Computed values

(10-10) Sc3NiAu2 surface (P-3m1, trigonal), 12.1 Å film by HSEsol (remark: doubtful: it includes the strain energy of another functional's geometry) => surface energy 1.49 J/m2
(11-20) PtNiAgAl3 surface (P3m1, trigonal), 4.3 Å film by EV93 => E_vac − E_F 4.11 eV
ZrNi3Ge2Si2 (Pm), neutral Ni-on-Zr antisite, 32-atom cell by DFT-r2SCAN => DOS within ~0.4 eV of E_F 0.476 states/eV per atom
W2Rh9Zn (P4/mmm, tetragonal), In_Zn, 1 in 4 by SOGGA (remark: doubtful: it includes the strain energy of another functional's geometry) => substitution energy -0.21 eV
Pd4Te (P-421c) by DFT-r2SCAN => lattice parameter a 5.450 Å, lattice parameter c 5.780 Å, mass density 10.70 g cm⁻³, mean nearest-neighbor separation 2.597 Å, minimum interatomic distance 2.597 Å; vs expt.: Pd4Te (primitive cubic): density 11.4 g/cm³ (pycnometry)
BeHg4S2Se3 (Imm2) by SevenNet-0 (machine-learned potential) => mean atomic volume 26.1 Å³/atom
InAl2As3 (Cc, monoclinic) by AM05 => harmonic average of the effective mass of holes over crystal directions 0.179 m₀
La2AuGe (P21/m, monoclinic), Va_Ge×, 32-atom cell by DFT-PBEsol => DOS within ~0.4 eV of E_F 1.018 states/eV per atom
(010) Pd8Zn3P2 surface (Cmmm, orthorhombic), 12.7 Å film by DFT-r2SCAN => mean nearest-neighbor separation 2.393 Å, distance between the top and bottom atomic planes of the slab 12.27 Å, minimum interatomic distance 2.276 Å
Y2Cu3Ga2 (C2/m, monoclinic) by PET-MAD-S 1.6 (machine-learned potential) => E_f -0.44 eV/atom
NiAu2Sb6 (P-31m, trigonal) by DFT-PBEsol => stiffness matrix element C33 102.0 GPa, stiffness matrix element C44 45.94 GPa, ν_H 0.323, polycrystalline longitudinal elastic wave velocity v_l 3.773 km/s, polycrystalline transverse sound velocity 1.930 km/s, θ_D from the mean sound velocity 222.6 K
Hf3Si2 (P4/mbm), As substituting for Si, 1 in 12 by DFT-r2SCAN => lattice parameter a 7.004 Å, lattice parameter c 3.666 Å, mean distance between the dopant and its 9 nearest neighbours 2.761 Å, relative change in volume per atom 0.258 %
(110) CaSc4Ni5 surface (P4/mmm, tetragonal), 6.7 Å film by vdW-DF3-opt2 (remark: doubtful: it includes the strain energy of another functional's geometry) => surface energy 1.42 J/m2
6H-ZnS (P63mc), Zr substituting for Zn (site 3 of 3), 1 in 18 by DFT-HSE06 (remark: doubtful) => net μ_spin per cell 2 μB, largest local magnetic moment (spin contribution) 1.196 μB
SrMnRhGe2, (100)-oriented film, about 8 Å thick, with Fe for the outermost Mn by HISS => calculated energy gap 0.00 eV
Hf2N2O (I4/mmm, tetragonal), P_O, 1 in 5 by DFT-PBEsol => net μ_spin per cell 1 μB, largest local magnetic moment (spin contribution) 0.309 μB